Compound	Symmetry	System	Method	Result
TiBr2Cl	Amm2, orthorhombic	-	PBEsol+DMFT	largest lasting moment of a d shell in the paramagnet 0.535 μB; largest instantaneous moment of a d shell 1.437 μB; mass enhancement of the quasiparticles 1.644
Al4Cu2Fe	R3m, rhombohedral	R3m ordered phase, 50% dissimilar pairs	PET-OMat-S (machine-learned potential)	volume 14.0 Å³/atom
Cu5AgNi	R3m, rhombohedral	(0001)-plane biaxial strain: +1%	r2SCAN	volume 12.4 Å³/atom
FeRuSr2O6	C2/m, monoclinic	uniaxial strain ∥ [100]: +0.5%	HSE06	calculated band gap 1.48 eV
MoCs2Cl4IBr	I4mm, tetragonal	-	vdW-DF-C09	calculated band gap 0.00 eV
Ga6N3P2As	Pmm2, orthorhombic	-	r2SCAN+D4	density of states within about 0.4 eV of the Fermi level 0.057 states/eV per atom
Mg6Rh2Pt	P-3m1	-	LDA	density of states within about 0.2 eV of the Fermi level 0.304 states/eV per atom
ordered Cd0.8Zn0.2O	R3m, rhombohedral	4 GPa	PBEsol	volume 14.8 Å³/atom